DFT results

We ran PBEsol on rescaled r²SCAN geometries on a freestanding 1.09-nm-thick (110)-oriented thin film of Ir (space group #225) (8 atomic layers thick, top surface covered by an ordered chlorine overlayer at 9.5 atoms nm⁻², T = 300 K, current ∥ [001]) (remark: not checked against measurements; functionals differ widely on its moments; the adsorbed atoms are so close that they probably repel and overlap) and found that its Sharvin conductance per unit width with EF shifted by -0.2 eV is 12.7 G₀/nm, its Sharvin conductance per unit width with EF shifted by -0.1 eV is 13.1 G₀/nm, its Sharvin conductance per unit width with EF shifted by +0.1 eV is 15.2 G₀/nm and its Sharvin conductance per unit width with EF shifted by +0.2 eV is 15.4 G₀/nm.
When a freestanding 1.18-nm-thick (100)-oriented thin film of Pt (space group #225) (6 ML, T = 300 K, I ∥ [001]) is calculated with PBEsol (remark: not checked against measurements), the ballistic conductance per unit width G/W is 24.0 G₀/nm, the conductance per unit cross-section in the ballistic limit is 1.58 ×10¹⁵ S/m², the (G_bal/A)/(G_bal/A)_bulk is 0.724 and the conductivity normalised by its bulk value at the same constant τ is 0.521.
When a freestanding 3.13-nm-thick (100)-oriented thin film of RhAl (space group #221) (thickness 21 atomic layers, two Al-terminated surfaces, T = 300 K, I ∥ [011]) is calculated with r2SCAN (remark: not checked against measurements; magnetic here, unlike the bulk, perhaps spuriously), the Sharvin conductance per unit width with EF shifted by -0.2 eV is 16.1 G₀/nm, the Sharvin conductance per unit width with EF shifted by -0.1 eV is 17.5 G₀/nm, the Sharvin conductance per unit width with EF shifted by +0.1 eV is 20.1 G₀/nm and the Sharvin conductance per unit width with EF shifted by +0.2 eV is 22.2 G₀/nm.
We ran RPBE on rescaled r²SCAN geometries on a freestanding 0.78-nm-thick (001)-oriented thin film of MoSi2 (space group #139) (6 atomic layers, Si termination top and bottom, bulk-truncated d12(Si–Mo) = 1.29 Å, ordered O adatoms (9.7 nm⁻²) on the top face only, 300 K, I ∥ [010]) (remark: not checked against measurements; partly reconstructed from the ideal cut) and found that its ballistic conductance per unit width G/W is 2.91 G₀/nm, its conductance per unit cross-section in the ballistic limit is 0.286 ×10¹⁵ S/m², its (G_bal/A)/(G_bal/A)_bulk is 2.56 and its conductivity normalised by its bulk value at the same constant τ is 1.27.
We ran r2SCAN on a freestanding 0.75-nm-thick (110)-oriented thin film of CoSi2 (space group #225) (4 ML, T = 300 K, I ∥ [001]) (remark: not checked against measurements) and found that its Sharvin conductance per unit width with EF shifted by -0.2 eV is 6.57 G₀/nm, its Sharvin conductance per unit width with EF shifted by -0.1 eV is 6.33 G₀/nm, its Sharvin conductance per unit width with EF shifted by +0.1 eV is 6.78 G₀/nm and its Sharvin conductance per unit width with EF shifted by +0.2 eV is 6.37 G₀/nm.
When a freestanding 1.9-nm-thick (10-10)-oriented thin film of Os (space group #194) (16 atomic planes, top and bottom Os-terminated and truncated 0.79 Å above the next plane, [0001] transport at 300 K) is calculated with RPBE on rescaled r²SCAN geometries (remark: not checked against measurements; functionals differ widely on its moments), the Sharvin conductance per unit width with EF shifted by -0.2 eV is 25.7 G₀/nm, the Sharvin conductance per unit width with EF shifted by -0.1 eV is 24.5 G₀/nm, the Sharvin conductance per unit width with EF shifted by +0.1 eV is 23.7 G₀/nm and the Sharvin conductance per unit width with EF shifted by +0.2 eV is 25.0 G₀/nm.
When a freestanding 3.01-nm-thick (111)-oriented thin film of RuAl (space group #221) (thickness 35 atomic layers, two Al-terminated surfaces, T = 300 K, I ∥ [10-1]) is calculated with PBEsol on rescaled r²SCAN geometries (remark: not checked against measurements), the ballistic conductance per unit width G/W is 34.5 G₀/nm, the conductance per unit cross-section in the ballistic limit is 0.889 ×10¹⁵ S/m², the (G_bal/A)/(G_bal/A)_bulk is 0.648 and the conductivity normalised by its bulk value at the same constant τ is 0.418.
We ran RPBE on rescaled r²SCAN geometries on a free-standing 0.84 nm thick (001) film of NiSi (space group Pnma) (12 atomic layers, both faces Si-terminated and cut 0.59 Å above the next Ni layer, with 5.9 Cl atoms/nm² adsorbed in an ordered layer on the top face, 300 K, current along [100]) (remark: not checked against measurements) and found that its ballistic conductance per unit width G/W is 4.35 G₀/nm, its conductance per unit cross-section in the ballistic limit is 0.397 ×10¹⁵ S/m², its (G_bal/A)/(G_bal/A)_bulk is 0.624 and its conductivity normalised by its bulk value at the same constant τ is 0.316.
We ran RPBE on rescaled r²SCAN geometries on a free-standing 0.64 nm thick (0001) film of Ru (space group P63/mmc) (3 atomic layers, with 7.9 H atoms/nm² adsorbed in an ordered layer on the top face, 300 K, current along [11-20]) (remark: not checked against measurements) and found that its ballistic conductance per unit width G/W is 11.6 G₀/nm, its conductance per unit cross-section in the ballistic limit is 1.39 ×10¹⁵ S/m², its (G_bal/A)/(G_bal/A)_bulk is 0.966, its conductivity normalised by its bulk value at the same constant τ is 0.738 and its ballistic conductance relative to the clean film along the same crystal direction is 0.862.
We ran PBEsol on rescaled r²SCAN geometries on a freestanding 1.1-nm-thick (100)-oriented thin film of Mo (space group #229) (7 atomic layers thick, top surface covered by an ordered hydrogen overlayer at 10.1 atoms nm⁻², T = 300 K, current ∥ [001]) (remark: not checked against measurements) and found that its ballistic conductance per unit width G/W is 13.6 G₀/nm, its conductance per unit cross-section in the ballistic limit is 0.962 ×10¹⁵ S/m², its (G_bal/A)/(G_bal/A)_bulk is 0.733 and its conductivity normalised by its bulk value at the same constant τ is 0.402.
When a freestanding 1.13-nm-thick (110)-oriented thin film of CuAl2 (space group #140) (11-atomic-layer slab, both surfaces Al-terminated, unrelaxed spacing of 0.77 Å to the subsurface Cu layer, T = 300 K, transport along [001]) is calculated with PBEsol on rescaled r²SCAN geometries (remark: not checked against measurements), the Sharvin conductance per unit width with EF shifted by -0.2 eV is 15.2 G₀/nm, the Sharvin conductance per unit width with EF shifted by -0.1 eV is 14.5 G₀/nm, the Sharvin conductance per unit width with EF shifted by +0.1 eV is 14.4 G₀/nm and the Sharvin conductance per unit width with EF shifted by +0.2 eV is 15.7 G₀/nm.
We ran PBEsol on rescaled r²SCAN geometries on a freestanding 0.21-nm-thick (110)-oriented thin film of IrAl (space group #221) (1 monolayer, 300 K, transport along [1-10]) (remark: not checked against measurements) and found that its ballistic conductance per unit width G/W is 4.04 G₀/nm, its conductance per unit cross-section in the ballistic limit is 1.48 ×10¹⁵ S/m², its (G_bal/A)/(G_bal/A)_bulk is 4.61, its conductivity normalised by its bulk value at the same constant τ is 5.18 and its relative contribution of the majority spin channel to the total ballistic conductance is 49 %.
When a freestanding 1.14-nm-thick (110)-oriented thin film of Cu (space group #225) (9 ML, T = 300 K, I ∥ [1-10]) is calculated with PBEsol on rescaled r²SCAN geometries (remark: not checked against measurements), the ballistic conductance per unit width G/W is 17.3 G₀/nm, the conductance per unit cross-section in the ballistic limit is 1.18 ×10¹⁵ S/m², the (G_bal/A)/(G_bal/A)_bulk is 0.998 and the conductivity normalised by its bulk value at the same constant τ is 0.978.
We ran RPBE on rescaled r²SCAN geometries on a freestanding 3.02-nm-thick (111)-oriented thin film of W (space group #229) (33 ML, T = 300 K, I ∥ [1-21]) (remark: not checked against measurements) and found that its ballistic conductance per unit width G/W is 16.4 G₀/nm, its conductance per unit cross-section in the ballistic limit is 0.416 ×10¹⁵ S/m², its (G_bal/A)/(G_bal/A)_bulk is 0.487 and its conductivity normalised by its bulk value at the same constant τ is 0.273.
We ran PBEsol + non-self-consistent spin-orbit coupling on rescaled r²SCAN geometries on a freestanding 1.77-nm-thick (001)-oriented thin film of NbAs (space group #109) (thickness: 12 atomic layers, termination: asymmetric (Nb on top), top-side adsorbate: ordered O at 8.3 atoms/nm², temperature: 300 K, transport axis: in-plane <100> with the higher conductance) (remark: not checked against measurements) and found that its ballistic conductance per unit width G/W is 5.74 G₀/nm, its conductance per unit cross-section in the ballistic limit is 0.254 ×10¹⁵ S/m², its (G_bal/A)/(G_bal/A)_bulk is 5.47 and its conductivity normalised by its bulk value at the same constant τ is 5.36.
When a free-standing 0.8 nm thick (0001) film of MoP (space group P-6m2) (5 atomic layers, both faces P-terminated, 300 K, current along [11-20]) is calculated with RPBE on rescaled r²SCAN geometries (remark: not checked against measurements), the Sharvin conductance per unit width with EF shifted by -0.2 eV is 11.1 G₀/nm, the Sharvin conductance per unit width with EF shifted by -0.1 eV is 10.9 G₀/nm, the Sharvin conductance per unit width with EF shifted by +0.1 eV is 5.38 G₀/nm and the Sharvin conductance per unit width with EF shifted by +0.2 eV is 3.68 G₀/nm.